First-principles data

At the HSE06 on r2SCAN geometries level, an O atom (bonded to 3 Ga; 3.80 Å from the defect) at an O vacancy (charge 0; the missing O was bonded to 3 Ga; nearest metals Ga at 1.2 Å, Ga at 1.9 Å, Ga at 2.5 Å, Ga at 3.3 Å and Ga at 3.4 Å) in a-Ga2O3 (remark: such values missed their lab check; a learned potential made the glass; includes a lasting rearrangement of the glass) shows an oxygen-17 quadrupolar coupling C_Q of 3.67 MHz. According to RPBE ΔSCF on r2SCAN+rVV10 geometries, a C atom (bonded to 3 H and O) of intact adsorbed MeOH on clean (110) surface of molybdenum (adsorbed at a surface density of 0.89 × 10¹⁴ per cm²) (remark: not checked against measurements; at best metastable, as a reacted form is lower) has a core-level C 1s binding-energy shift (relative to C bonded to 3 H and O in gaseous MeOH, after adding the adsorbate-free surface's work function) of -1.44 eV. At the harmonic transition-state theory on RPBE//rev-vdW-DF2 level, MoOI4* → MoOI3* + I* on the Si-terminated (10-11) surface of hexagonal MoSi2 (remark: the saddle has no imaginary mode on a rigid slab; the saddle is mainly another motion than the bond's breaking; further bonds break past the saddle) shows a log10 k_fwd (s⁻¹) at 200 °C of 10.7, a log10 k_fwd (s⁻¹) at 300 °C of 11.0, a log10 k_fwd (s⁻¹) at 400 °C of 11.3 and a log10 of the reactive sticking probability at 300 °C of 0.0. According to rev-vdW-DF2, C in place of one N atom in the top plane of the TiN(100) surface (remark: this method missed its lab check on pure metals; run without spin, though it may be magnetic) has a substitution energy (C taken from gaseous CH4 minus 2 H2, N returned to gaseous NH3 minus 3/2 H2) of 2.11 eV and a segregation energy ΔE_seg referenced to a like site 4.3 Å beneath the surface (negative values favour this site) of 0.21 eV. At the transition-state theory on HSE06-D3(BJ)//r2SCAN+rVV10 with a CCSD(T) cluster correction level, the etch step (*O)3Si(CH3) + HF(g) → (*O)2SiF(CH3) + *OH (HF breaking the Si-O back bond) on amorphous SiO2 with 4.1 Si-CH3 per nm² (at the Si that starts bonded to O at 1.62, O at 1.64, O at 1.67 and C at 1.85 Å, whose 1.62 Å bond breaks, 1.45 nm² cell) (remark: r2SCAN+rVV10 missed its lab check on barriers; may include the release of crowding strain; one patch of a glass that a learned potential made; one site of one small amorphous model) shows a log₁₀[r(1 Torr, 25 °C)/s⁻¹] for reaction from the gas phase (r per free site) of -13.2, a log₁₀[r(1 Torr, 250 °C)/s⁻¹] for reaction from the gas phase (r per free site) of -6.5, a log₁₀[r(1 Torr, 600 °C)/s⁻¹] for reaction from the gas phase (r per free site) of -2.9, a log10 of the rate constant in s⁻¹ for passage from the adsorbed state through the TS at 25 °C of -9.1, a log10 of the rate constant in s⁻¹ for passage from the adsorbed state through the TS at 250 °C of -0.3 and a log10 of the rate constant in s⁻¹ for passage from the adsorbed state through the TS at 600 °C of 4.4. According to LAK on r2SCAN geometries, a Ga atom (bonded to 4 O; 2.63 Å from the defect) at interstitial H (charge -1; as a hydroxyl; nearest metals Zn at 2.5 Å, Ga at 2.6 Å, In at 2.8 Å, In at 2.9 Å and In at 3.0 Å) in amorphous indium gallium zinc oxide with an atomic ratio of In:Ga:Zn = 2:3:1 (remark: such values missed their lab check; a learned potential made the glass; metals trap two of the electrons, and in HSE06 such forms are almost never as stable as charge +1; includes a lasting rearrangement of the glass; the sign means little, as η is near 1) has a ⁷¹Ga quadrupole coupling constant (C_Q) of -19.9 MHz. According to scalar-relativistic r2SCAN, a free pair of neutral calcium and rhodium atoms (ΔE = E_pair − ΣE_atom, lowest electronic state identified) (remark: not checked against measurements) has an energy relative to the separated atoms at R = 0.6 Å of 903.7 eV, an energy relative to the separated atoms at R = 0.7 Å of 528.3 eV, an energy relative to the separated atoms at R = 0.8 Å of 304.2 eV, an energy relative to the separated atoms at R = 0.9 Å of 179.0 eV, an energy relative to the separated atoms at R = 1 Å of 107.9 eV and an energy relative to the separated atoms at R = 1.1 Å of 65.74 eV. According to HSE06-D3(BJ)//r2SCAN+rVV10, an inhibitor layer of imidazole (bound by imidazole → imidazole*) on amorphous Al2O3 surface bearing 7.2 OH groups per nm² (slab cell with a surface area of 1.11 nm²) (remark: r2SCAN+rVV10 missed its lab check on layers' densities and losses; one more molecule would fit; one patch of a glass that a learned potential made; the slab has a lower form) has a mean reaction energy of the molecules added between 0.9 and 1.8 per nm² of -1.07 eV and a mean reaction energy of the molecules added between 1.8 and 2.7 per nm² of -0.62 eV. At the LDA on r2SCAN+rVV10 geometries level, a freestanding (100)-oriented film of rocksalt MgO (Fm-3m, 8 cation layers thick) (2 adsorbed HF per face in a 2×2 cell (35 Å²)) (remark: not checked against measurements) shows a surface energy per unit area (mean of both faces, relative to the crystal and free HF at 0 K) of -0.17 J m-2, an energy relative to the bulk rock salt (Fm-3m) phase and free HF at 0 K of -23.1 meV per cation and a total-energy change on adsorption per HF added to the pristine slab (negative if stabilizing) of -1.491 eV. At the r2SCAN on HSE06 geometries level, interstitial yttrium in silicon (charge +1, spin 1, about C3v symmetry, nucleus: Si with 4 Si at 2.34 to 2.36 Å, 4.55 Å from the atom with the most spin, mean of 6 alike) (remark: the ground state is unsure) shows an integrated spin magnetization in the atom's Voronoi volume of 0.011 electrons. According to LAK, Rh (Fm-3m) (r2SCAN structure) has a mean Fermi velocity v_F of 6.99 ×10⁵ m/s. According to r2SCAN+rVV10, the reaction B-O + HF → B-F + H-O of one molecule with one B-O bond in BSG (Si30B8O72, B:Si = 4:15) (in the pre-reaction complex at a representative 1.36 Å B–O bond, attacked B coordinated by 3 O, leaving O by 1 B and 1 Si at 143° to the bond) (remark: the glass is a bond-switching model) has a B···O separation of the attacked centre and the leaving atom of 1.35 Å, an internuclear distance r between the attacked boron and the fluorine of the attacking molecule of 3.07 Å, a separation between the incoming molecule's F and the transferred H of 0.94 Å and a distance between the leaving-group oxygen and the transferring hydrogen of 3.16 Å. According to HSE06-D3//r2SCAN+rVV10, H2O adsorbed on bare Ge(100), with buckled dimers (p(2×2)) (coverage 0.78 per nm², intact) (remark: the same calculation in r2SCAN+rVV10 missed its lab check) has an adsorption energy, defined as E(adsorbate/surface) − E(surface) − E(free adsorbate) of -0.57 eV. According to LAK on r2SCAN geometries, an O atom (bonded to 2 In and 2 Zn; 3.41 Å from the defect) at interstitial H (charge +1; as a hydroxyl; nearest metals In at 2.6 Å, In at 2.7 Å, Zn at 2.8 Å, Zn at 3.0 Å and In at 3.1 Å) in low-density a-InGaZnO4 (ρ = 5.53 g/cm³) (remark: such values missed their lab check; a learned potential made the glass) has an oxygen-17 quadrupolar coupling C_Q of -1.17 MHz. According to harmonic transition-state theory on optB88-vdW//rev-vdW-DF2, the bond scission of adsorbed CCHC(C)O that gives CCHCC* and O* on ruthenium (10-11) (remark: the same calculation in rev-vdW-DF2 missed its lab check on barriers) has a log10 k_fwd (s⁻¹) at 200 °C of 0.8, a log10 k_fwd (s⁻¹) at 300 °C of 2.9, a log10 k_fwd (s⁻¹) at 400 °C of 4.4 and a 300 °C reverse rate constant per site at unit coverages, log10(k/s⁻¹) of -1.2. According to PBE0-D3(BJ)//ωB97X-D3(BJ), gaseous CrOF4 (name: tetrafluorooxochromium) (remark: not checked against measurements) has a VEA of 5.15 eV, an EA (adiabatic) of 5.49 eV and a vertical detachment energy (VDE) of the anion of 5.86 eV. At the LAK on r2SCAN geometries level, an O atom (bonded to 3 In; 3.33 Å from the defect) at an O vacancy (charge +2; the missing O was bonded to 3 In; nearest metals In at 2.5 Å, In at 2.7 Å, In at 2.8 Å, In at 2.9 Å and In at 3.6 Å) in amorphous In2O3 (remark: such values missed their lab check; a learned potential made the glass) shows an oxygen-17 quadrupolar coupling C_Q of 5.18 MHz. At the scalar-relativistic PBE0 level, an isolated pair of neutral Br and Te atoms (lowest electronic state found, relative to the separate atoms) (remark: not checked against measurements) shows an energy relative to the separated atoms at R = 1.3 Å of 65.75 eV, an energy relative to the separated atoms at R = 1.4 Å of 43.85 eV, an energy relative to the separated atoms at R = 1.5 Å of 28.62 eV, an energy relative to the separated atoms at R = 1.6 Å of 18.06 eV, an energy relative to the separated atoms at R = 1.8 Å of 5.847 eV and an energy relative to the separated atoms at R = 2 Å of 0.365 eV. At the DD-PBE0 level, Cl occupying the oxygen site in amorphous 2:1:2 In-Ga-Zn oxide (threefold O site in the pristine host, with Zn at 1.98 Å and In at 2.08 and 2.09 Å) (remark: a learned potential made the glass; not checked against measurements; one site in one model; the ion has left its site, so it's more like an interstitial near a neutral vacancy) shows an E_c − ε(+/−) of -0.11 eV. At the HISS level, Mo on Hf's site in monoclinic HfO2 (P21/c) (net spin 1 μB at charge +1 and 2 μB at charge 0) (remark: such barriers missed their lab check, and real ones can be far lower) shows a classical barrier for electron capture at charge state +1 (configuration-coordinate diagram) of 1.38 eV and a Marcus barrier for conduction-band electron capture by the +1 charge state of 1.54 eV. At the r2SCAN meta-GGA level, an O atom (bonded to 2 Ga and 1 Zn; 2.94 Å from the defect) at an O vacancy (charge +2; the missing O was bonded to 1 Ga and 2 Zn; nearest metals Zn at 2.0 Å, Ga at 2.0 Å, Zn at 2.5 Å, Zn at 3.2 Å and Ga at 3.2 Å) in amorphous ternary oxide containing gallium and zinc in a mole ratio of 1 to 5 (remark: such values missed their lab check; a learned potential made the glass) shows an oxygen-17 quadrupolar coupling C_Q of 5.21 MHz and an asymmetry η_Q of the quadrupole coupling tensor of 0.73. According to RPBE, SiH4 on the bare RuO2(110) surface (coverage 0.85 per nm², reacted: split into SiH2 (on O and Ru), H (on O) and H (on Ru), 2 Si-H bonds opened) (remark: the same calculation in r2SCAN+rVV10 missed its lab check; the slab's magnetism is unchecked; other products may be lower) has an adsorption energy of the reacted state relative to the gas-phase molecule (negative if exothermic) of -2.31 eV. According to rev-vdW-DF2, C5H5 adsorbed on W(110) (lateral cell area: 1.78 nm²) (remark: not checked against measurements) has a mean formation energy per adsorbate at 0.6 per nm², against CH4(g) and H2(g) of 3.50 eV, a mean formation energy per adsorbate at 1.1 per nm², against CH4(g) and H2(g) of 3.53 eV, a mean formation energy per adsorbate at 1.7 per nm², against CH4(g) and H2(g) of 3.56 eV, a mean formation energy per adsorbate at 2.2 per nm², against CH4(g) and H2(g) of 3.57 eV, a mean formation energy per adsorbate at 2.8 per nm², against CH4(g) and H2(g) of 3.60 eV and a mean formation energy per adsorbate at 3.4 per nm², against CH4(g) and H2(g) of 3.75 eV. At the scalar-relativistic LDA level, a free pair of neutral arsenic and iridium atoms (ΔE = E_pair − ΣE_atom, lowest electronic state identified) (remark: not checked against measurements) shows an energy relative to the separated atoms at R = 0.8 Å of 511.8 eV and an energy relative to the separated atoms at R = 0.9 Å of 312.0 eV.